omega-phase Ti was studied in DFT (r2SCAN), where its basal-plane ρλ equals 19.32 10⁻¹⁶ Ω m², its ρ × λ parallel to the c axis equals 21.49 10⁻¹⁶ Ω m² and its total energy relative to the hexagonal close-packed (A3) phase equals -16.68 meV per atom.
Ba₂N in R-3m (under biaxial strain of -2.4% in the (0001) plane) was studied in DFT (r2SCAN), where its basal-plane ρλ equals 24.17 10⁻¹⁶ Ω m², its ρ × λ parallel to the c axis equals 139.8 10⁻¹⁶ Ω m², its strain energy Es equals 8.742 meV per atom and its average in-plane normal stress (+ tensile, − compressive) equals -1.616 GPa.
Nb in Im-3m (+1.5% biaxial strain in the (001) plane) was studied in optB86b-vdW, where its basal-plane ρλ equals 3.934 10⁻¹⁶ Ω m² and its ρ × λ parallel to the c axis equals 3.761 10⁻¹⁶ Ω m².
hcp Li (under uniaxial strain of -3% in the [0001] direction) was studied in DFT (r2SCAN), where its basal-plane ρλ equals 10.16 10⁻¹⁶ Ω m² and its ρ × λ parallel to the c axis equals 9.449 10⁻¹⁶ Ω m².
Pd in Fm-3m (+2.4% uniaxial strain along [001]) was studied in DFT (r2SCAN), where its basal-plane ρλ equals 4.352 10⁻¹⁶ Ω m², its ρ × λ parallel to the c axis equals 4.291 10⁻¹⁶ Ω m², its strain energy Es equals 1.808 meV per atom and its stress along the uniaxial loading direction (positive for tension) equals 1.754 GPa.
Within DFT (PBEsol), sudburyite (PdSb) in P6₃/mmc (+3% equibiaxial strain in (0001), other strain components zero) is found to have a basal-plane ρλ of 9.754 10⁻¹⁶ Ω m², a ρ × λ parallel to the c axis of 10.80 10⁻¹⁶ Ω m², a strain energy Es of 28.44 meV per atom and an average in-plane normal stress (+ tensile, − compressive) of 6.889 GPa.
Within DFT (r2SCAN), MoAl2 in P4/mmm is found to have a basal-plane ρλ of 15.02 10⁻¹⁶ Ω m² and a ρ × λ parallel to the c axis of 17.49 10⁻¹⁶ Ω m².
CaC2-type LuC₂ in I4/mmm was studied in DFT (PBEsol), where its basal-plane ρλ equals 10.82 10⁻¹⁶ Ω m² and its ρ × λ parallel to the c axis equals 7.810 10⁻¹⁶ Ω m².